Computed values

Formula; Case; Theory; Remark; C_Q (e²qQ/h) of ¹¹⁵In [MHz]
amorphous indium-gallium oxide (2:1 In:Ga); "In atom (bonded to 5 O; to 6 O without the defect; 2.58 Å from the defect) at an O vacancy holding one H (charge +1; as H on metal; the missing O was bonded to 2 In and 1 Ga; nearest metals Ga at 1.9 Å, In at 2.3 Å, In at 2.6 Å, In at 3.2 Å and In at 3.4 Å)"; HSE06 on r2SCAN geometries; "such values missed their lab check, which had only other elements; a learned potential made the glass; the sign means little, as η is near 1"; 207
amorphous indium-gallium oxide (1:2 In:Ga); "In atom (bonded to 5 O and 1 H; to 6 O without the defect; 1.92 Å from the defect) at an O vacancy holding two H (charge 0; as two H on metals; the missing O was bonded to 1 In and 2 Ga; nearest metals Ga at 2.0 Å, Ga at 2.2 Å, In at 2.3 Å, Ga at 2.8 Å and Ga at 3.5 Å)"; HSE06 on r2SCAN geometries; "such values missed their lab check, which had only other elements; a learned potential made the glass; the sign means little, as η is near 1"; -189